At the B3LYP-D4/C-PCM level, the aqueous cleavage of the Si-O bond of Si(C3H7)(OH)2-OSiH3 (a cluster model of a low-k film or a silane's monolayer) by water (helped by H3PO4) (with 3 extra explicit water molecules and 1 M etchant, via an associative route) (remark: this method missed its lab check) shows a Gibbs free energy increase at 25 °C between the two points that define the ωB97M-V barrier of 94.6 kJ mol⁻¹.

At the B3LYP-D4/C-PCM level, H<sub>2</sub>SO<sub>4</sub>-mediated W–O bond scission in the WO<sub>3</sub> model cluster WO<sub>2</sub>(OH)-OWO<sub>2</sub>OH in water (1 M pre-complexed etchant, +3 explicit H2O, new metal-ligand bond forms first) (remark: this method missed its lab check; a lower path may exist; the metal has fewer neighbors than in many solids, so may react far more easily than its film; the metal may hold too few waters; ωB97M-V's barriers on metals are below measured ones; forms with a further bridge, which can be much lower, were left out) shows a Gibbs free energy increase at 25 °C between the two points that define the ωB97M-V barrier of 57.7 kJ mol⁻¹.

According to B3LYP-D4/C-PCM, the oxidation of the Si-Si bond in the silicon cluster model Si(SiH<sub>3</sub>)<sub>2</sub>F-SiH<sub>3</sub> by H<sub>2</sub>O<sub>2</sub> in aqueous solution (1 M etchant, +3 explicit H2O, multi-step oxidation) (remark: this method missed its lab check) has a Gibbs free energy increase at 25 °C between the two points that define the ωB97M-V barrier of 75.8 kJ mol⁻¹.

At the B3LYP-D4/C-PCM level, low-k OSG hydrolysis in water with H<sub>2</sub>SO<sub>4</sub> assisting (cluster Si(OSiH<sub>3</sub>)<sub>2</sub>(CH<sub>3</sub>)-OSiH<sub>3</sub>, Si-O bond broken) (extra explicit H2O: 3, etchant: 1 mol/L, preassociated, mechanism: associative) (remark: this method missed its lab check) shows a Gibbs free energy increase at 25 °C between the two points that define the ωB97M-V barrier of 85.3 kJ mol⁻¹.

At the B3LYP-D4/C-PCM level, aqueous Si–N cleavage of the Si(NHSiH<sub>3</sub>)<sub>2</sub>(NH<sub>2</sub>)-NHSiH<sub>3</sub> cluster model of SiN_x with water as the reactant and H<sub>3</sub>PO<sub>4</sub> as the promoter (with 3 extra explicit water molecules and 1 M etchant, via an associative route) (remark: this method missed its lab check; probably overstates the barrier, as another protonated group would leave first; another path, with a much lower barrier, may be taken instead; ωB97M-V's Si-N barriers are far below those from measured etch rates) shows a Gibbs free energy increase at 25 °C between the two points that define the ωB97M-V barrier of 53.4 kJ mol⁻¹.

At the B3LYP-D4/C-PCM level, Ge–O bond cleavage in Ge(OH)<sub>3</sub>-OGe(OH)<sub>3</sub> (GeO<sub>2</sub> cluster model) by acetic acid in aqueous solution (with 3 extra explicit water molecules and 1 M etchant, via an associative route) (remark: this method missed its lab check) shows a Gibbs free energy increase at 25 °C between the two points that define the ωB97M-V barrier of 23.7 kJ mol⁻¹.

According to B3LYP-D4/C-PCM, the aqueous reaction Si(OH)<sub>3</sub>-N(SiH<sub>3</sub>)<sub>2</sub> + HF + HCl (Si–N cleavage, silicon nitride cluster model) (extra explicit H2O: 3, etchant: 1 mol/L, preassociated, mechanism: associative) (remark: this method missed its lab check; ωB97M-V's Si-N barriers are far below those from measured etch rates) has a Gibbs free energy increase at 25 °C between the two points that define the ωB97M-V barrier of 55.4 kJ mol⁻¹.

At the B3LYP-D4/C-PCM level, the aqueous cleavage of the Ge-O bond of Ge(OH)2F-OGe(OH)3 (a cluster model of GeO2) by HF with H3O⁺ (3 further explicit waters, etchant at 1 mol/L, its parts already together, associative path) (remark: this method missed its lab check) shows a Gibbs free energy increase at 25 °C between the two points that define the ωB97M-V barrier of 13.2 kJ mol⁻¹.

At the B3LYP-D4/C-PCM level, Ga-N bond breaking by acid hydrolysis (H<sub>3</sub>O⁺, aqueous) in the GaCl<sub>2</sub>(H<sub>2</sub>O)-NH<sub>2</sub> cluster model of GaN (1 M etchant, +3 explicit H2O, hydrolytic cleavage) (remark: this method missed its lab check; the metal has fewer neighbors than in many solids, so may react far more easily than its film; the metal may hold too few waters; ωB97M-V's barriers on metals are below measured ones) shows a Gibbs free energy increase at 25 °C between the two points that define the ωB97M-V barrier of 58.4 kJ mol⁻¹.

At the B3LYP-D4/C-PCM level, the aqueous cleavage of the Si-O bond of Si(OH)3-OH by two HF (extra explicit H2O: 3, etchant: 1 mol/L, preassociated, mechanism: associative) (remark: this method missed its lab check) shows a Gibbs free energy increase at 25 °C between the two points that define the ωB97M-V barrier of 58.1 kJ mol⁻¹.

According to B3LYP-D4/C-PCM, the aqueous cleavage of the Sn-N bond of Sn(OH)3-NHSn(OH)3 (a cluster model of the oxidised surface of a nitride of Sn) by water (3 further explicit waters, in pure water, hydrolysis) (remark: this method missed its lab check; the metal has fewer neighbors than in many solids, so may react far more easily than its film; the metal may hold too few waters; ωB97M-V's barriers on metals are below measured ones; forms with a further bridge, which can be much lower, were left out) has a Gibbs free energy increase at 25 °C between the two points that define the ωB97M-V barrier of 53.3 kJ mol⁻¹.

According to B3LYP-D4/C-PCM, water-induced Si–Si bond scission in the SiF<sub>3</sub>-SiH<sub>3</sub> cluster model of silicon in aqueous solution (microsolvated by 3 additional waters, in pure water, associative channel) (remark: this method missed its lab check) has a Gibbs free energy increase at 25 °C between the two points that define the ωB97M-V barrier of 114.0 kJ mol⁻¹.

According to B3LYP-D4/C-PCM, the reaction Si(OH)<sub>3</sub>-SiH<sub>3</sub> + OH⁻ (Si-Si cleavage, aqueous, Si cluster model) (with 4 extra explicit water molecules and 1 M etchant, via an associative route) (remark: this method missed its lab check) has a Gibbs free energy increase at 25 °C between the two points that define the ωB97M-V barrier of 69.6 kJ mol⁻¹.

At the B3LYP-D4/C-PCM level, the aqueous AlF<sub>2</sub>(H<sub>2</sub>O)<sub>3</sub>-F + HF reaction (Al-F cleavage) (3 extra explicit H2O, [etchant] = 1 M, incoming ligand coordinates to the metal first) (remark: this method missed its lab check; ωB97M-V's barriers on metals are below measured ones) shows a Gibbs free energy increase at 25 °C between the two points that define the ωB97M-V barrier of 40.4 kJ mol⁻¹.

At the B3LYP-D4/C-PCM level, Si-O bond breaking by acid hydrolysis (H<sub>3</sub>O⁺, aqueous) in the Si(OH)<sub>3</sub>-OSi(OH)<sub>3</sub> cluster model of SiO<sub>2</sub> (with 4 extra explicit water molecules and 1 M etchant, via an associative route) (remark: this method missed its lab check; probably too high, as the hydronium must stay beside the bond) shows a Gibbs free energy increase at 25 °C between the two points that define the ωB97M-V barrier of 81.8 kJ mol⁻¹.

According to B3LYP-D4/C-PCM, the aqueous cleavage of the Si-Si bond of Si(OH)3-SiH3 (a cluster model of silicon) by HF (2 further explicit waters, etchant at 1 mol/L, associative path) (remark: this method missed its lab check) has a Gibbs free energy increase at 25 °C between the two points that define the ωB97M-V barrier of 106.7 kJ mol⁻¹.

At the B3LYP-D4/C-PCM level, the aqueous cleavage of the Zn-O bond of Zn(OH)(H2O)2-OSn(OH)3 (a cluster model of an oxide of In, Ga, Zn or Sn, such as IGZO or ITO) by H2O2 (keeping its O-O bond) (3 extra explicit H2O, [etchant] = 1 M, incoming ligand coordinates to the metal first) (remark: this method missed its lab check; the metal has fewer neighbors than in many solids, so may react far more easily than its film; the metal may hold too few waters; ωB97M-V's barriers on metals are below measured ones; forms with a further bridge, which can be much lower, were left out) shows a Gibbs free energy increase at 25 °C between the two points that define the ωB97M-V barrier of 33.5 kJ mol⁻¹.

At the B3LYP-D4/C-PCM level, the bond-breaking attack of aqueous OH⁻ on the Si–Cl bond of a Si(OSiH<sub>3</sub>)<sub>3</sub>-Cl cluster modeling a residual Cl impurity in SiO<sub>2</sub> (direct mechanism with no adduct intermediate, 3 additional explicit waters, etchant concentration 1 mol/L) (remark: this method missed its lab check) shows a Gibbs free energy increase at 25 °C between the two points that define the ωB97M-V barrier of 58.4 kJ mol⁻¹.

According to B3LYP-D4/C-PCM, the aqueous reaction Si(NH<sub>2</sub>)<sub>3</sub>-NHSi(NH<sub>2</sub>)<sub>3</sub> + HF<sub>2</sub>⁻ (Si–N scission, SiN_x cluster model) (with 3 extra explicit water molecules and 1 M etchant, via an associative route) (remark: this method missed its lab check; probably overstates the barrier, as another protonated group would leave first; ωB97M-V's Si-N barriers are far below those from measured etch rates) has a Gibbs free energy increase at 25 °C between the two points that define the ωB97M-V barrier of 50.5 kJ mol⁻¹.

According to B3LYP-D4/C-PCM, the aqueous oxidation of the Ge-Si bond of GeH2(SiH3)-SiH3 (a cluster model of SiGe) by H2SO5 (3 further explicit waters, etchant at 1 mol/L, its parts already together, one-step oxidation) (remark: this method missed its lab check; ωB97M-V's barriers for Ge and SiGe are far above those from measured etch rates) has a Gibbs free energy increase at 25 °C between the two points that define the ωB97M-V barrier of 108.9 kJ mol⁻¹.

At the B3LYP-D4/C-PCM level, the aqueous oxidation of the Si-Si bond of SiH(OSiH3)(SiH3)-SiH3 (a cluster model of silicon's native oxide) by peracetic acid (3 further explicit waters, etchant at 1 mol/L, multistep oxidation) (remark: this method missed its lab check) shows a Gibbs free energy increase at 25 °C between the two points that define the ωB97M-V barrier of 83.9 kJ mol⁻¹.

At the B3LYP-D4/C-PCM level, Sn-O bond breaking by acid hydrolysis (H<sub>3</sub>O⁺, aqueous) in the Sn(OH)<sub>3</sub>-OSn(OH)<sub>3</sub> cluster model of SnO<sub>2</sub> (1 M etchant, +6 explicit H2O, hydrolytic cleavage) (remark: this method missed its lab check; the metal has fewer neighbors than in many solids, so may react far more easily than its film; the metal may hold too few waters; ωB97M-V's barriers on metals are below measured ones; forms with a further bridge, which can be much lower, were left out) shows a Gibbs free energy increase at 25 °C between the two points that define the ωB97M-V barrier of 45.1 kJ mol⁻¹.

At the B3LYP-D4/C-PCM level, the aqueous cleavage of the In-O bond of In(OH)2(H2O)-OSn(OH)3 (a cluster model of an oxide of In, Ga, Zn or Sn, such as IGZO or ITO) by H3PO4 (3 extra explicit H2O, [etchant] = 1 M, incoming ligand coordinates to the metal first) (remark: this method missed its lab check; the metal has fewer neighbors than in many solids, so may react far more easily than its film; the metal may hold too few waters; ωB97M-V's barriers on metals are below measured ones; forms with a further bridge, which can be much lower, were left out) shows a Gibbs free energy increase at 25 °C between the two points that define the ωB97M-V barrier of 44.2 kJ mol⁻¹.

At the B3LYP-D4/C-PCM level, the aqueous cleavage of the Si-Si bond of Si(OH)-Si under the dimer of a nine-atom cage cut from Si(100) and capped with H (a cluster model of silicon) by water (in neat water with 3 additional explicit waters, direct route without adduct formation) (remark: this method missed its lab check) shows a Gibbs free energy increase at 25 °C between the two points that define the ωB97M-V barrier of 102.7 kJ mol⁻¹.